Calculated properties

In3As2S (space group P-3m1) | TM | formation energy per atom: -0.27 eV/atom
MoBiN3 (space group Cmcm) | HSE (remark: doubtful: two programs disagree under PBEsol) | formation energy per atom: 0.34 eV/atom
ZrScLu2P4 (space group P2/m) | GGA-PBEsol | formation energy per atom: -1.58 eV/atom
La2AuO2 (space group I4/mmm) | MACE-MPA-0 (machine-learned potential) | formation energy per atom: -2.72 eV/atom
Al3Ta2 (space group P4/m) | PET-MAD-S 1.6 (machine-learned potential) | formation energy per atom: -0.30 eV/atom; vs experiment: Al3Ta2 (phase not stated): formation enthalpy = -94.6 kJ/mol, or -0.196 eV/atom (298 K, Knudsen effusion mass spectrometry)
GaIr2Ti (space group I4/mmm) | vdW-DF (remark: doubtful: it includes the strain energy of another functional's geometry) | formation energy per atom: -0.73 eV/atom
Sn3S2I2 (space group C2/m) | r²SCAN+rVV10 | formation energy per atom: -0.61 eV/atom
CaLaRh2 (space group Fm-3m) | SevenNet-0 (machine-learned potential) | formation energy per atom: -0.56 eV/atom
KLiTe (space group Pnma) | r²SCAN | formation energy per atom: -1.24 eV/atom
ordered Ag3Ta0.5Nb0.5S4 (space group P-4m2) | PET-MAD-S 1.6 (machine-learned potential) | formation energy per atom: -0.59 eV/atom
HfTeH2 (space group I4mm) | r²SCAN | formation energy per atom: -0.61 eV/atom
CoCa2O3 (space group P-3m1) | GGA-PBEsol | formation energy per atom: -2.17 eV/atom
WNbGe (space group P-62m) | rev-vdW-DF2 (remark: doubtful: it includes the strain energy of another functional's geometry) | formation energy per atom: -0.19 eV/atom
GaAgPdPt (space group P4mm) | PET-OMat-S (machine-learned potential) | formation energy per atom: -0.42 eV/atom
AlZn3Pd4 (space group I4/mmm) | TM (remark: doubtful: the cell isn't fully relaxed) | formation energy per atom: -0.64 eV/atom
TiVMoPt (space group F-43m) | optB88-vdW | formation energy per atom: -0.45 eV/atom
NbV (space group Fd-3m) | MACE-MPA-0 (machine-learned potential) | formation energy per atom: 0.10 eV/atom
NbRh2Al3 (space group P4/mmm) | r²SCAN+rVV10 | formation energy per atom: -0.89 eV/atom
HfGa7 (space group Fm-3m) | LDA | formation energy per atom: -0.15 eV/atom
Mg3HgS3Te (space group Pmm2) | rSCAN | formation energy per atom: -1.18 eV/atom
CdZn2W3Ge6 (space group Fmmm) | r²SCAN | formation energy per atom: 0.54 eV/atom
Ag7Ir (space group Fm-3m) | PET-OMat-S (machine-learned potential) | formation energy per atom: 0.15 eV/atom
WMo2Ta6Ti3 (space group Immm) | PET-OMAD-S (machine-learned potential) | formation energy per atom: -0.05 eV/atom
IrB4 (space group R-3m) | optB88-vdW (remark: doubtful: it includes the strain energy of another functional's geometry) | formation energy per atom: 0.12 eV/atom